{"compound": "Cs2AmCl8", "space_group": "C2/m", "method": "r2SCAN+rVV10", "nearest neighbours (Cl–Cl) [Å]": 2.04, "nearest neighbours (Am–Cl) [Å]": 2.56, "nearest neighbours (Cs–Cl) [Å]": 3.52}
{"compound": "Cs2EuBr2Cl2", "space_group": "I4/mmm", "method": "r2SCAN+rVV10", "nearest neighbours (Eu–Cl) [Å]": 2.77, "nearest neighbours (Eu–Br) [Å]": 2.98, "nearest neighbours (Cs–Br) [Å]": 3.54}
{"compound": "Mg4In3", "space_group": "Immm", "method": "r2SCAN", "nearest neighbours (Mg–In) [Å]": 3.10, "nearest neighbours (Mg–Mg) [Å]": 3.15}
{"compound": "Ca6PdIn5", "space_group": "Immm", "method": "r2SCAN", "nearest neighbours (Ca–Pd) [Å]": 3.12, "nearest neighbours (Ca–In) [Å]": 3.22}
{"compound": "FeNi8Pd3", "space_group": "Pm", "method": "r2SCAN", "nearest neighbours (Ni–Ni) [Å]": 2.38, "nearest neighbours (Fe–Ni) [Å]": 2.41, "nearest neighbours (Ni–Pd) [Å]": 2.55}
{"compound": "LaIrSi", "space_group": "P213", "method": "r2SCAN", "nearest neighbours (Ir–Si) [Å]": 2.33, "nearest neighbours (La–Ir) [Å]": 3.14}
{"compound": "Co3Nb(PO4)4", "space_group": "Pm", "method": "r2SCAN+U", "nearest neighbours (P–O) [Å]": 1.47, "nearest neighbours (Co–O) [Å]": 1.84, "nearest neighbours (Nb–O) [Å]": 1.87}
{"compound": "Y4Ta2Sn3C3", "space_group": "C2/c", "method": "r2SCAN", "nearest neighbours (Ta–C) [Å]": 2.15, "nearest neighbours (Y–C) [Å]": 2.47, "nearest neighbours (Sn–Sn) [Å]": 2.96}
{"compound": "Ni2HfTe3", "space_group": "P21/m", "method": "r2SCAN+rVV10", "nearest neighbours (Ni–Te) [Å]": 2.51, "nearest neighbours (Ni–Hf) [Å]": 2.68}
{"compound": "Y2Fe3Rh2B4", "space_group": "Fmmm", "method": "r2SCAN", "nearest neighbours (Fe–B) [Å]": 1.99, "nearest neighbours (Rh–B) [Å]": 2.22, "nearest neighbours (Y–B) [Å]": 2.76}
{"compound": "C21H21NO", "space_group": "P1", "method": "r2SCAN+rVV10", "nearest neighbours (C–H) [Å]": 1.08, "nearest neighbours (C–O) [Å]": 1.25, "nearest neighbours (C–C) [Å]": 1.34, "nearest neighbours (C–N) [Å]": 1.34}
{"compound": "C15H19AgBrN3O", "space_group": "P-1", "method": "r2SCAN+rVV10", "nearest neighbours (C–H) [Å]": 1.08, "nearest neighbours (C–O) [Å]": 1.22, "nearest neighbours (C–N) [Å]": 1.30, "nearest neighbours (C–C) [Å]": 1.39, "nearest neighbours (Ag–C) [Å]": 2.08, "nearest neighbours (Ag–Br) [Å]": 2.52}
{"compound": "KHgPS4", "space_group": "P21/m", "method": "r2SCAN+rVV10", "nearest neighbours (P–S) [Å]": 1.99, "nearest neighbours (Hg–S) [Å]": 2.45, "nearest neighbours (K–S) [Å]": 3.29}
{"compound": "CaLa2Cr2Ti2O12", "space_group": "C2", "method": "r2SCAN+U", "nearest neighbours (Cr–O) [Å]": 1.85, "nearest neighbours (Ti–O) [Å]": 1.90, "nearest neighbours (La–O) [Å]": 2.45, "nearest neighbours (Ca–O) [Å]": 2.48}
{"compound": "Ra2Ca2Bi2S", "space_group": "I4/mmm", "method": "r2SCAN+rVV10", "nearest neighbours (Ca–S) [Å]": 2.65, "nearest neighbours (Ra–S) [Å]": 3.22, "nearest neighbours (Ca–Bi) [Å]": 3.51}
{"compound": "Ti4MnRh", "space_group": "P4/mmm", "method": "r2SCAN", "nearest neighbours (Ti–Mn) [Å]": 2.61, "nearest neighbours (Ti–Rh) [Å]": 2.67}
{"compound": "Ni5V(PO4)6", "space_group": "R3", "method": "r2SCAN+U", "nearest neighbours (P–O) [Å]": 1.50, "nearest neighbours (V–O) [Å]": 1.78, "nearest neighbours (Ni–O) [Å]": 1.95}
{"compound": "Cs2TiSe2S", "space_group": "P-1", "method": "r2SCAN+rVV10", "nearest neighbours (Ti–S) [Å]": 2.33, "nearest neighbours (Ti–Se) [Å]": 2.33, "nearest neighbours (Cs–Se) [Å]": 3.60}
{"compound": "Tl2ReCl6", "space_group": "Fm-3m", "method": "r2SCAN+rVV10", "nearest neighbours (Re–Cl) [Å]": 2.36, "nearest neighbours (Tl–Cl) [Å]": 3.44}
{"compound": "CaAu2Ga5", "space_group": "Immm", "method": "r2SCAN", "nearest neighbours (Au–Ga) [Å]": 2.55, "nearest neighbours (Ca–Au) [Å]": 3.16}
{"compound": "C10H16ClN2S4Sb", "space_group": "P-1", "method": "r2SCAN+rVV10", "nearest neighbours (H–C) [Å]": 1.09, "nearest neighbours (N–C) [Å]": 1.31, "nearest neighbours (C–S) [Å]": 1.70, "nearest neighbours (Sb–S) [Å]": 2.49, "nearest neighbours (H–Cl) [Å]": 2.65}
{"compound": "CuP2S6", "space_group": "C2/c", "method": "r2SCAN", "nearest neighbours (P–S) [Å]": 2.00, "nearest neighbours (Cu–S) [Å]": 2.27}
{"compound": "Ba2PbNpO6", "space_group": "C2/m", "method": "r2SCAN+U", "nearest neighbours (Np–O) [Å]": 2.07, "nearest neighbours (Pb–O) [Å]": 2.47, "nearest neighbours (Ba–O) [Å]": 2.66}
{"compound": "Ba2Pt6SiB", "space_group": "R-3m", "method": "r2SCAN", "nearest neighbours (Pt–B) [Å]": 2.20, "nearest neighbours (Pt–Si) [Å]": 2.50, "nearest neighbours (Ba–Pt) [Å]": 3.28}
{"compound": "CaIr2GaP", "space_group": "P4/nmm", "method": "r2SCAN", "nearest neighbours (Ir–P) [Å]": 2.29, "nearest neighbours (Ir–Ga) [Å]": 2.55, "nearest neighbours (Ca–Ir) [Å]": 3.03}
{"compound": "Tl5GaCl8", "space_group": "F-43m", "method": "r2SCAN+rVV10", "nearest neighbours (Ga–Cl) [Å]": 2.18, "nearest neighbours (Tl–Cl) [Å]": 2.97}
{"compound": "Zr6IrN4", "space_group": "Cmcm", "method": "r2SCAN", "nearest neighbours (Zr–N) [Å]": 2.22, "nearest neighbours (Zr–Ir) [Å]": 2.63}
{"compound": "Mn2Pt5Ga", "space_group": "Pbam", "method": "r2SCAN", "nearest neighbours (Pt–Ga) [Å]": 2.59, "nearest neighbours (Mn–Pt) [Å]": 2.69}
{"compound": "C11H18F3NO3", "space_group": "P21/m", "method": "r2SCAN+rVV10", "nearest neighbours (H–N) [Å]": 1.04, "nearest neighbours (C–H) [Å]": 1.09, "nearest neighbours (C–O) [Å]": 1.22, "nearest neighbours (C–F) [Å]": 1.34, "nearest neighbours (C–N) [Å]": 1.52}
{"compound": "CuHfF6", "space_group": "Fm-3m", "method": "r2SCAN", "nearest neighbours (Hf–F) [Å]": 2.00, "nearest neighbours (Cu–F) [Å]": 2.01}
{"compound": "Ca6N3IF2", "space_group": "P-3m1", "method": "r2SCAN", "nearest neighbours (Ca–N) [Å]": 2.43, "nearest neighbours (Ca–F) [Å]": 2.62, "nearest neighbours (Ca–I) [Å]": 3.25}
{"compound": "Rb2RuBr4Cl2", "space_group": "C2/m", "method": "r2SCAN+rVV10", "nearest neighbours (Ru–Cl) [Å]": 2.29, "nearest neighbours (Ru–Br) [Å]": 2.52, "nearest neighbours (Rb–Cl) [Å]": 3.39}